Calculations on NaLi2Ti4Ga5 (space group P4/nmm) with r2SCAN+rVV10 yield an incompressibility of 32 GPa.
With DFT (r2SCAN), we obtain for Hf2Zr6B5AsN4 (space group No. 194) an incompressibility of 224 GPa.
Calculations on intermetallic Pd12Cu6Al (space group No. 148) with DFT (r2SCAN) yield an incompressibility of 177 GPa.
Calculations on ReAu11Bi6Sb12Te6 (space group No. 147) with DFT (r2SCAN) yield an incompressibility of 74 GPa.
Calculations on BaLuHO2 (space group No. 19) with DFT (r2SCAN) yield an incompressibility of 84 GPa.
With DFT (r2SCAN), we obtain for double perovskite Ba2YBiO6 (space group Fm-3m) an incompressibility of 128 GPa.
With DFT (r2SCAN), we obtain for TiCuGe (titanium copper germanide) (space group No. 62) an incompressibility of 148 GPa.
With DFT (r2SCAN), we obtain for Tm8C3S6 (space group No. 162) an incompressibility of 99 GPa.
With DFT-PBEsol, we obtain for Hf3Zr2TiC4N2 (space group P21/m) an incompressibility of 254 GPa.
Calculations on Ti2Be2C3 (titanium beryllium carbide) (space group No. 166) with DFT (r2SCAN) yield an incompressibility of 242 GPa.
Calculations on Ca5Ag4Mg5F24 (calcium silver magnesium fluoride) (space group No. 14) with DFT (r2SCAN) yield an incompressibility of 79 GPa.
Calculations on IrCu (space group R-3m) with DFT (r2SCAN) yield an incompressibility of 254 GPa.